Simulation summary

At the MGGAC level, a neutral iodine vacancy defect (5-fold site) in SnLi2I4 (P-1) (35 atoms per supercell) shows a cell spin magnetic moment of 1.019 Bohr magnetons and a largest on-site spin moment of 0.258 Bohr magnetons.
At the PBEsol+D3 level, a neutral phosphorus vacancy defect (next to 3 Al and 1 Ga) in ordered Ga0.5Al0.5P (P3m1) (36 atoms per supercell) shows a cell spin magnetic moment of 0.926 Bohr magnetons and a largest on-site spin moment of 0.119 Bohr magnetons.